ZrO₂(-111) (monoclinic, clean surface), ordered monolayer of the amine C10H6F17N (R-NH2 → RNH2*, R = 1H,1H,2H,2H-perfluorodecyl), surface density 2.25 molecules per nm², 1 in each cell by r²SCAN+rVV10 on rev-vdW-DF2 geometries (remark: not checked against measurements) -> reaction energy per molecule (from the uncoated surface and the gas, negative if favourable) -2.27 eV
bare β-Ga2O3(010), ordered monolayer of the carboxylic acid C5H10O2 (R-COOH → RCOO* + H*, R = butyl, H* on a surface anion), 2.91 molecules per nm², 2 per cell by r²SCAN+rVV10 on rev-vdW-DF2 geometries (remark: not checked against measurements; the uncoated surface has a lower, rebuilt form) -> reaction energy per molecule (from the uncoated surface and the gas, negative if favourable) -3.19 eV
bare GaN(10-10) surface, ordered monolayer of the phosphonic acid C4H11O3P (R-PO(OH)2 → RPO3H* + H*, R = butyl, H* on a surface anion), surface density 2.43 molecules per nm², 2 in each cell by BEEF-vdW on rev-vdW-DF2 geometries (remark: not checked against measurements; protons moved, so the layer isn't quite the equation's product) -> reaction energy per molecule (from the uncoated surface and the gas, negative if favourable) -4.96 eV
(110) face of bare tantalum, ordered monolayer of the carboxylic acid C13H10O2 (R-COOH → RCOO* + ½ H2, R = biphenyl-4-yl), surface density 3.72 molecules per nm², 2 in each cell by BEEF-vdW on rev-vdW-DF2 geometries (remark: not checked against measurements; a carboxylate has bent over, and binds through its carbon too) -> reaction energy per molecule (from the uncoated surface and the gas, negative if favourable) -3.39 eV
(111) face of bare gold, ordered monolayer of the amine C12H27N (R-NH2 → RNH2*, R = dodecyl), surface density 3.92 molecules per nm², 2 in each cell by optB88-vdW on rev-vdW-DF2 geometries (remark: not checked against measurements; without the herringbone reconstruction) -> reaction energy per molecule (from the uncoated surface and the gas, negative if favourable) -1.89 eV
bare Cu(110), ordered monolayer of the phosphonic acid C18H39O3P (R-PO(OH)2 → RPO3H* + ½ H2, R = octadecyl), 4.46 molecules per nm², 2 per cell by BEEF-vdW on rev-vdW-DF2 geometries (remark: not checked against measurements; a thicker slab binds a little more weakly) -> reaction energy per molecule (from the uncoated surface and the gas, negative if favourable) -2.44 eV
clean α-Al₂O₃(1-102) surface, ordered monolayer of the alcohol C18H38O (R-OH → RO* + H*, R = octadecyl, H* on a surface anion), surface density 4.11 molecules per nm², 1 in each cell by BEEF-vdW on rev-vdW-DF2 geometries (remark: not checked against measurements) -> reaction energy per molecule (from the uncoated surface and the gas, negative if favourable) -2.56 eV
(111) face of bare aluminum, ordered monolayer of the phosphonic acid C8H19O3P (R-PO(OH)2 → RPO3* + H2, R = octyl), surface density 4.84 molecules per nm², 1 in each cell by rev-vdW-DF2 (remark: not checked against measurements; a thicker slab binds a little more weakly; the molecules pull a cation off the surface, and may etch it) -> reaction energy per molecule (from the uncoated surface and the gas, negative if favourable) -4.47 eV, reaction energy per area (from the uncoated surface and the gas, negative if favourable) -21.6 eV/nm²